Task: estimate the HSE06 on r2SCAN geometries result for bulk GaAs (F-43m) in which Ge substitutes for 6.25% of the As (N_Ge = 1.4×10²¹ cm⁻³) (periodic neutral impurities, r2SCAN lattice of the undoped host, spin-orbit coupling neglected) (remark: not checked against measurements).
Answer: energy shift of the top of the valence band on doping, with the cores of the host atoms lined up 0.218 eV, Bloch character retained by the valence band edge 94 %, Ge character of the VBM 9.2 %, dopant-induced CB edge shift (host-core reference) 0.142 eV, spectral weight retained by the conduction band edge 97 % and Ge character of the CBM 2.6 %

Task: estimate the TASK on r2SCAN geometries result for heavily B-doped 4H-SiC (P6_3mc) with 2.08% substitution on the C sublattice (1.0×10²¹ cm⁻³) (ordered neutral k-site dopants, 4 Si neighbors, undoped-host lattice (r2SCAN), site sym. 3m, w/o SOC) (remark: not checked against measurements; another form is close in energy, and other methods may prefer it).
Answer: energy shift of the top of the valence band on doping, with the cores of the host atoms lined up 0.223 eV, Bloch character retained by the valence band edge 74 %, B character of the VBM 11 %, valence-band-edge spin splitting ΔE_v (minority − majority) 0.052 eV, dopant-induced CB edge shift (host-core reference) 0.071 eV and spectral weight retained by the conduction band edge 99 %

Q: What does TASK on r2SCAN+rVV10 geometries give for 2H-stacked WS₂ (P63/mmc) in which tantalum substitutes for 4.17% of the tungsten atoms (impurity density 7.7×10²⁰ cm⁻³) (layered bulk, periodic dopants (q = 0), undoped r2SCAN+rVV10 cell, w/o SOC) (remark: not checked against measurements)?
A: The energy shift of the top of the valence band on doping, with the cores of the host atoms lined up is 0.094 eV, the Bloch character retained by the valence band edge is 96 %, the Ta character of the VBM is 3.2 %, the dopant-induced CB edge shift (host-core reference) is 0.032 eV, the spectral weight retained by the conduction band edge is 96 % and the Ta character of the CBM is 0.5 %.

Task: estimate the r²SCAN result for As-doped 3C-SiC (F-43m) with 3.12% of the C sites substituted (1.5×10²¹ cm⁻³) (periodic neutral impurities, r2SCAN lattice of the undoped host, spin-orbit coupling neglected) (remark: not checked against measurements).
Answer: energy shift of the top of the valence band on doping, with the cores of the host atoms lined up 0.052 eV, Bloch character retained by the valence band edge 91 %, As character of the VBM 7.3 %, dopant-induced CB edge shift (host-core reference) -0.106 eV, spectral weight retained by the conduction band edge 99 % and As character of the CBM 2.4 %

Task: estimate the r²SCAN result for rhombohedral InGaZnO₄ (R3m) with Lu substituting for 25% of the Ga (3.1×10²¹ dopants per cm³) (gallium and zinc occupying different crystal layers, neutral dopant superlattice, r2SCAN cell parameters of the undoped host, SOC excluded) (remark: not checked against measurements).
Answer: energy shift of the top of the valence band on doping, with the cores of the host atoms lined up 0.010 eV, Bloch character retained by the valence band edge 96 %, Lu character of the VBM 0.7 %, dopant-induced CB edge shift (host-core reference) 0.182 eV, spectral weight retained by the conduction band edge 93 % and Lu character of the CBM 2.7 %

Task: estimate the TASK on r2SCAN geometries result for SnO2 (P42/mnm) with Nb on 4.17% of the Sn sites (1.1×10²¹ cm⁻³) (periodic array of neutral dopants, at the undoped r2SCAN lattice, no spin-orbit coupling) (remark: not checked against measurements; dopant states pin the Fermi level, so the carrier count is an estimate).
Answer: energy shift of the top of the valence band on doping, with the cores of the host atoms lined up -0.007 eV, Bloch character retained by the valence band edge 100 %, Nb character of the VBM 0.0 %, valence-band-edge spin splitting ΔE_v (minority − majority) -0.007 eV, dopant-induced CB edge shift (host-core reference) 0.145 eV and spectral weight retained by the conduction band edge 91 %

Q: What does TASK on r2SCAN geometries give for bulk GaAs (F-43m) in which Bi substitutes for 6.25% of the As (N_Bi = 1.4×10²¹ cm⁻³) (periodic neutral impurities, r2SCAN lattice of the undoped host, spin-orbit coupling neglected) (remark: not checked against measurements)?
A: The energy shift of the top of the valence band on doping, with the cores of the host atoms lined up is 0.167 eV, the Bloch character retained by the valence band edge is 92 %, the Bi character of the VBM is 12 %, the dopant-induced CB edge shift (host-core reference) is 0.041 eV, the spectral weight retained by the conduction band edge is 94 % and the Bi character of the CBM is 1.8 %.

Task: estimate the HSE06 on r2SCAN geometries result for heavily P-doped 4H-SiC (P6_3mc) with 2.08% substitution on the C sublattice (1.0×10²¹ cm⁻³) (neutral dopant in a periodic supercell, hexagonal site with 4 Si neighbors, undoped r2SCAN lattice parameters, 3m site symmetry, without SOC) (remark: not checked against measurements; another form is close in energy, and other methods may prefer it).
Answer: energy shift of the top of the valence band on doping, with the cores of the host atoms lined up -0.008 eV, Bloch character retained by the valence band edge 99 %, P character of the VBM 2.7 %, dopant-induced CB edge shift (host-core reference) -0.119 eV, spectral weight retained by the conduction band edge 99 % and P character of the CBM 2.3 %

Task: estimate the LAK on r2SCAN geometries result for Ge (Fd-3m) with Sb on 3.12% of the Ge sites (1.4×10²¹ cm⁻³) (periodic array of neutral dopants, at the undoped r2SCAN lattice, no spin-orbit coupling, conduction band edge taken at L) (remark: not checked against measurements).
Answer: energy shift of the top of the valence band on doping, with the cores of the host atoms lined up -0.092 eV, Bloch character retained by the valence band edge 99 %, Sb character of the VBM 4.5 %, dopant-induced CB edge shift (host-core reference) -0.095 eV, spectral weight retained by the conduction band edge 99 % and Sb character of the CBM 4.5 %

Q: What does HSE06 on r2SCAN geometries give for InGaZnO4 (R3m) with La on 25% of the In sites (3.1×10²¹ cm⁻³) (crystal with Ga and Zn in separate layers, periodic array of neutral dopants, at the undoped r2SCAN lattice, no spin-orbit coupling) (remark: not checked against measurements)?
A: The energy shift of the top of the valence band on doping, with the cores of the host atoms lined up is -0.009 eV, the Bloch character retained by the valence band edge is 94 %, the La character of the VBM is 0.5 %, the dopant-induced CB edge shift (host-core reference) is 0.325 eV, the spectral weight retained by the conduction band edge is 88 % and the La character of the CBM is 0.7 %.

Task: estimate the r²SCAN result for Zn-site-doped ZnO (P63mc, [Hf]/([Hf]+[Zn]) = 2.78%, N_Hf = 1.2×10²¹ cm⁻³) (periodic neutral impurities, r2SCAN lattice of the undoped host, spin-orbit coupling neglected) (remark: not checked against measurements).
Answer: energy shift of the top of the valence band on doping, with the cores of the host atoms lined up -0.005 eV, Bloch character retained by the valence band edge 83 %, Hf character of the VBM 0.1 %, dopant-induced CB edge shift (host-core reference) -0.066 eV, spectral weight retained by the conduction band edge 99 % and Hf character of the CBM 1.5 %

Q: What does HSE06 on r2SCAN geometries give for ZnO (P63mc) with Sn on 6.25% of the Zn sites (2.6×10²¹ cm⁻³) (periodic array of neutral dopants, at the undoped r2SCAN lattice, no spin-orbit coupling) (remark: not checked against measurements)?
A: The energy shift of the top of the valence band on doping, with the cores of the host atoms lined up is 0.052 eV, the Bloch character retained by the valence band edge is 76 % and the Sn character of the VBM is 0.1 %.

Task: estimate the HSE06 on r2SCAN geometries result for Sn-doped 3C-SiC (F-43m) with 6.25% of the Si sites substituted (3.0×10²¹ cm⁻³) (periodic neutral impurities, r2SCAN lattice of the undoped host, spin-orbit coupling neglected) (remark: not checked against measurements).
Answer: energy shift of the top of the valence band on doping, with the cores of the host atoms lined up 0.016 eV, Bloch character retained by the valence band edge 91 %, Sn character of the VBM 5.0 %, dopant-induced CB edge shift (host-core reference) 0.018 eV, spectral weight retained by the conduction band edge 96 % and Sn character of the CBM 7.9 %

Task: estimate the LAK on r2SCAN geometries result for GaAs (F-43m) with Te on 3.7% of the As sites (8.1×10²⁰ cm⁻³) (periodic array of neutral dopants, at the undoped r2SCAN lattice, no spin-orbit coupling) (remark: not checked against measurements).
Answer: energy shift of the top of the valence band on doping, with the cores of the host atoms lined up -0.058 eV, Bloch character retained by the valence band edge 99 %, Te character of the VBM 3.2 %, dopant-induced CB edge shift (host-core reference) -0.035 eV, spectral weight retained by the conduction band edge 97 % and Te character of the CBM 0.9 %

Q: What does r²SCAN give for InP:Si (F-43m, N_Si = 3.1×10²⁰ cm⁻³, 1.56% of P sites) (ordered doping with neutral centers, lattice parameters constrained to undoped r2SCAN+rVV10 values, excluding spin-orbit coupling) (remark: not checked against measurements)?
A: The energy shift of the top of the valence band on doping, with the cores of the host atoms lined up is 0.104 eV, the Bloch character retained by the valence band edge is 83 %, the Si character of the VBM is 5.4 %, the dopant-induced CB edge shift (host-core reference) is 0.041 eV, the spectral weight retained by the conduction band edge is 99 % and the Si character of the CBM is 0.4 %.

Q: What does r²SCAN give for Hf-substituted R3m InGaZnO₄ (Zn-site fraction 6.25%, dopant density 7.7×10²⁰ cm⁻³) (gallium and zinc occupying different crystal layers, neutral dopant superlattice, r2SCAN cell parameters of the undoped host, SOC excluded) (remark: not checked against measurements)?
A: The energy shift of the top of the valence band on doping, with the cores of the host atoms lined up is -0.078 eV, the Bloch character retained by the valence band edge is 80 %, the Hf character of the VBM is 0.1 %, the dopant-induced CB edge shift (host-core reference) is -0.043 eV, the spectral weight retained by the conduction band edge is 99 % and the Hf character of the CBM is 0.6 %.

Task: estimate the r²SCAN result for Mg-substituted R3m InGaZnO₄ (Zn-site fraction 6.25%, dopant density 7.7×10²⁰ cm⁻³) (gallium and zinc occupying different crystal layers, neutral dopant superlattice, r2SCAN cell parameters of the undoped host, SOC excluded) (remark: not checked against measurements).
Answer: energy shift of the top of the valence band on doping, with the cores of the host atoms lined up -0.035 eV, Bloch character retained by the valence band edge 95 %, Mg character of the VBM 0.1 %, dopant-induced CB edge shift (host-core reference) 0.021 eV, spectral weight retained by the conduction band edge 100 % and Mg character of the CBM 0.2 %

Task: estimate the r²SCAN result for SnO2 (P42/mnm) with Zr on 3.12% of the Sn sites (8.6×10²⁰ cm⁻³) (periodic array of neutral dopants, at the undoped r2SCAN lattice, no spin-orbit coupling) (remark: not checked against measurements).
Answer: energy shift of the top of the valence band on doping, with the cores of the host atoms lined up -0.003 eV, Bloch character retained by the valence band edge 100 %, Zr character of the VBM 0.0 %, dopant-induced CB edge shift (host-core reference) 0.137 eV, spectral weight retained by the conduction band edge 95 % and Zr character of the CBM 0.4 %

Q: What does r²SCAN give for Ti-substituted In₂O₃ (Ia-3, 3.12% of In atoms replaced, dopant density 9.5×10²⁰ cm⁻³) (neutral dopant in a periodic supercell, site coordinated by 6 O, undoped r2SCAN lattice parameters, site symmetry 2, without SOC) (remark: not checked against measurements; another form is close in energy, and other methods may prefer it)?
A: The energy shift of the top of the valence band on doping, with the cores of the host atoms lined up is -0.032 eV, the Bloch character retained by the valence band edge is 92 %, the Ti character of the VBM is 0.1 %, the dopant-induced CB edge shift (host-core reference) is 0.043 eV, the spectral weight retained by the conduction band edge is 98 % and the Ti character of the CBM is 0.5 %.

Q: What does HSE06 on r2SCAN geometries give for InP:Si (F-43m, N_Si = 6.1×10²⁰ cm⁻³, 3.12% of P sites) (ordered doping with neutral centers, lattice parameters constrained to undoped r2SCAN+rVV10 values, excluding spin-orbit coupling) (remark: not checked against measurements)?
A: The energy shift of the top of the valence band on doping, with the cores of the host atoms lined up is 0.166 eV, the Bloch character retained by the valence band edge is 89 %, the Si character of the VBM is 6.0 %, the dopant-induced CB edge shift (host-core reference) is 0.083 eV, the spectral weight retained by the conduction band edge is 97 % and the Si character of the CBM is 0.9 %.

Q: What does TASK on r2SCAN geometries give for the 3C polytype of SiC (F-43m) in which phosphorus substitutes for 1.56% of the silicon atoms (7.6×10²⁰ dopants per cm³) (periodic neutral impurities, r2SCAN lattice of the undoped host, spin-orbit coupling neglected) (remark: not checked against measurements)?
A: The energy shift of the top of the valence band on doping, with the cores of the host atoms lined up is -0.023 eV, the Bloch character retained by the valence band edge is 98 %, the P character of the VBM is 0.3 %, the dopant-induced CB edge shift (host-core reference) is -0.054 eV, the spectral weight retained by the conduction band edge is 99 % and the P character of the CBM is 2.5 %.

Q: What does r²SCAN give for GaAs (F-43m) with O on 3.7% of the As sites (8.1×10²⁰ cm⁻³) (periodic array of neutral dopants, at the undoped r2SCAN lattice, no spin-orbit coupling) (remark: not checked against measurements; its carriers are neither clearly free nor bound)?
A: The energy shift of the top of the valence band on doping, with the cores of the host atoms lined up is -0.074 eV, the Bloch character retained by the valence band edge is 91 % and the O character of the VBM is 1.0 %.

Q: What does LAK on r2SCAN geometries give for N-site-doped GaN (P63mc, [O]/([O]+[N]) = 6.25%, N_O = 2.7×10²¹ cm⁻³) (periodic neutral impurities, r2SCAN lattice of the undoped host, spin-orbit coupling neglected) (remark: not checked against measurements)?
A: The energy shift of the top of the valence band on doping, with the cores of the host atoms lined up is -0.095 eV, the Bloch character retained by the valence band edge is 90 %, the O character of the VBM is 0.7 %, the dopant-induced CB edge shift (host-core reference) is -0.443 eV, the spectral weight retained by the conduction band edge is 90 % and the O character of the CBM is 5.7 %.

Task: estimate the LAK on r2SCAN geometries result for Si3Ge (P-4m2) with Sn on 4.17% of the Si sites (1.5×10²¹ cm⁻³) (ordered alloy, periodic array of neutral dopants, site beside 2 Si and 2 Ge, at the undoped r2SCAN lattice, site symmetry mm2, no spin-orbit coupling) (remark: not checked against measurements; another form is close in energy, and other methods may prefer it).
Answer: energy shift of the top of the valence band on doping, with the cores of the host atoms lined up 0.076 eV, Bloch character retained by the valence band edge 95 %, Sn character of the VBM 7.5 %, dopant-induced CB edge shift (host-core reference) -0.005 eV, spectral weight retained by the conduction band edge 98 % and Sn character of the CBM 3.4 %

Task: estimate the HSE06 on r2SCAN geometries result for the P-4m2 phase of Si₃Ge in which bismuth substitutes for 4.17% of the silicon atoms (1.5×10²¹ dopants per cm³) (ordered alloy, periodic array of neutral dopants, site beside 2 Si and 2 Ge, at the undoped r2SCAN lattice, site symmetry mm2, no spin-orbit coupling) (remark: not checked against measurements; another form is close in energy, and other methods may prefer it).
Answer: energy shift of the top of the valence band on doping, with the cores of the host atoms lined up -0.045 eV, Bloch character retained by the valence band edge 96 %, Bi character of the VBM 6.2 %, dopant-induced CB edge shift (host-core reference) -0.111 eV, spectral weight retained by the conduction band edge 95 % and Bi character of the CBM 2.7 %

Task: estimate the TASK on r2SCAN+rVV10 geometries result for 2H-stacked MoS₂ (P63/mmc) in which phosphorus substitutes for 1% of the sulfur atoms (impurity density 3.7×10²⁰ cm⁻³) (layered bulk, periodic dopants (q = 0), undoped r2SCAN+rVV10 cell, w/o SOC) (remark: not checked against measurements).
Answer: energy shift of the top of the valence band on doping, with the cores of the host atoms lined up 0.055 eV, Bloch character retained by the valence band edge 96 %, P character of the VBM 2.1 %, dopant-induced CB edge shift (host-core reference) 0.011 eV, spectral weight retained by the conduction band edge 98 % and P character of the CBM 0.1 %

Q: What does LAK on r2SCAN geometries give for hexagonal GaN (P63mc) in which S substitutes for 2.08% of the N (dopant concentration 9.2×10²⁰ cm⁻³) (periodic neutral impurities, r2SCAN lattice of the undoped host, spin-orbit coupling neglected) (remark: not checked against measurements)?
A: The energy shift of the top of the valence band on doping, with the cores of the host atoms lined up is -0.032 eV, the Bloch character retained by the valence band edge is 98 %, the S character of the VBM is 0.9 %, the dopant-induced CB edge shift (host-core reference) is -0.008 eV, the spectral weight retained by the conduction band edge is 98 % and the S character of the CBM is 0.7 %.

Task: estimate the TASK on r2SCAN geometries result for In₂O₃:Sb (Ia-3, 6.25% of In sites, [Sb] = 1.9×10²¹ cm⁻³) (periodically repeated neutral dopants, site with 6 O neighbors, r2SCAN lattice constants of the pristine host, no SOC) (remark: not checked against measurements).
Answer: energy shift of the top of the valence band on doping, with the cores of the host atoms lined up -0.057 eV, Bloch character retained by the valence band edge 95 % and Sb character of the VBM 0.3 %

Task: estimate the TASK on r2SCAN+rVV10 geometries result for 2H-phase WS₂ (P63/mmc) with 12.5% substitution of Ta for W (dopant density 2.3×10²¹ cm⁻³) (layered bulk, periodic dopants (q = 0), undoped r2SCAN+rVV10 cell, w/o SOC) (remark: not checked against measurements).
Answer: energy shift of the top of the valence band on doping, with the cores of the host atoms lined up 0.264 eV, Bloch character retained by the valence band edge 92 %, Ta character of the VBM 10 %, dopant-induced CB edge shift (host-core reference) 0.098 eV, spectral weight retained by the conduction band edge 90 % and Ta character of the CBM 1.5 %

Q: What does r²SCAN give for Si₃Ge:Ga (P-4m2, [Ga] = 7.5×10²⁰ cm⁻³, 2.08% of Si sites) (ordered alloy, periodic array of neutral dopants, site beside 2 Si and 2 Ge, at the undoped r2SCAN lattice, site symmetry mm2, no spin-orbit coupling) (remark: not checked against measurements; another form is close in energy, and other methods may prefer it)?
A: The energy shift of the top of the valence band on doping, with the cores of the host atoms lined up is 0.111 eV, the Bloch character retained by the valence band edge is 96 %, the Ga character of the VBM is 3.6 %, the dopant-induced CB edge shift (host-core reference) is 0.060 eV, the spectral weight retained by the conduction band edge is 98 % and the Ga character of the CBM is 1.1 %.

Task: estimate the TASK on r2SCAN geometries result for SiGe:Ga (F-43m, N_Ga = 3.7×10²⁰ cm⁻³, 1.56% of Ge sites) (ordered alloy, periodic dopants in charge state q = 0, undoped lattice parameters from r2SCAN, w/o SOC) (remark: not checked against measurements).
Answer: energy shift of the top of the valence band on doping, with the cores of the host atoms lined up 0.070 eV, Bloch character retained by the valence band edge 97 %, Ga character of the VBM 2.4 %, dopant-induced CB edge shift (host-core reference) 0.030 eV, spectral weight retained by the conduction band edge 99 % and Ga character of the CBM 0.5 %

Task: estimate the TASK on r2SCAN geometries result for InGaZnO4 (R3m) with W on 25% of the Ga sites (3.1×10²¹ cm⁻³) (crystal with Ga and Zn in separate layers, periodic array of neutral dopants, at the undoped r2SCAN lattice, site symmetry m, no spin-orbit coupling) (remark: not checked against measurements; another form is close in energy, and other methods may prefer it; dopant states pin the Fermi level, so the carrier count is an estimate).
Answer: energy shift of the top of the valence band on doping, with the cores of the host atoms lined up -0.075 eV, Bloch character retained by the valence band edge 93 %, W character of the VBM 1.1 %, valence-band-edge spin splitting ΔE_v (minority − majority) 0.061 eV, dopant-induced CB edge shift (host-core reference) -0.229 eV and spectral weight retained by the conduction band edge 56 %